DFT results

## Rh$_{4}$In$_{3}$Sn (space group I4/mmm)
r2SCAN results
imaginary part of the dielectric constant due to interband transitions at 3 eV: 11
imaginary part of the dielectric constant due to interband transitions at 5 eV: 8.5

## LaGa4 (space group I4/mmm)
r2SCAN results
imaginary part of the dielectric constant due to interband transitions at 0.5 eV: 66
imaginary part of the dielectric constant due to interband transitions at 0.75 eV: 55
imaginary part of the dielectric constant due to interband transitions at 1 eV: 45
imaginary part of the dielectric constant due to interband transitions at 1.25 eV: 45
imaginary part of the dielectric constant due to interband transitions at 1.5 eV: 40
imaginary part of the dielectric constant due to interband transitions at 2 eV: 28

## Hf$_{2}$GaBi$_{3}$ (space group P$\bar{4}$m2)
r2SCAN results
imaginary part of the dielectric constant due to interband transitions at 0.5 eV: 51
imaginary part of the dielectric constant due to interband transitions at 0.75 eV: 32
imaginary part of the dielectric constant due to interband transitions at 1 eV: 28
imaginary part of the dielectric constant due to interband transitions at 1.25 eV: 18
imaginary part of the dielectric constant due to interband transitions at 1.5 eV: 19
imaginary part of the dielectric constant due to interband transitions at 2 eV: 18

## pyrite-type PdN$_{2}$
r2SCAN results
imaginary part of the dielectric constant due to interband transitions at 3 eV: 18
imaginary part of the dielectric constant due to interband transitions at 5 eV: 2.3

## Ni$_{3}$Ga (space group I4/mmm)
r2SCAN results
imaginary part of the dielectric constant due to interband transitions at 3 eV: 8.4
imaginary part of the dielectric constant due to interband transitions at 5 eV: 8.0

## Ir$_{3}$Ga$_{7}$ (space group Im$\bar{3}$m)
r2SCAN results
imaginary part of the dielectric constant due to interband transitions at 3 eV: 11
imaginary part of the dielectric constant due to interband transitions at 5 eV: 10

## Nb2Fe3Ir (space group P63/mmc)
r2SCAN results
imaginary part of the dielectric constant due to interband transitions at 3 eV: 21
imaginary part of the dielectric constant due to interband transitions at 5 eV: 10

## ordered TiGe$_{0.5}$Si$_{0.5}$ (space group P2$_{1}$/m)
r2SCAN results
imaginary part of the dielectric constant due to interband transitions at 0.5 eV: 77
imaginary part of the dielectric constant due to interband transitions at 0.75 eV: 49
imaginary part of the dielectric constant due to interband transitions at 1 eV: 35
imaginary part of the dielectric constant due to interband transitions at 1.25 eV: 31
imaginary part of the dielectric constant due to interband transitions at 1.5 eV: 25
imaginary part of the dielectric constant due to interband transitions at 2 eV: 18